DFT results

Compound, Symmetry, Case, Functional, Migration barrier for F by vacancies along the easiest path [eV]
KMn2F5, #65, "ion: F, by: vacancy, directions: 1", "r²SCAN+U (on a learned potential's structures, which DFT didn't relax again where its forces were small, with any size correction from that potential's own relaxations)", 0.38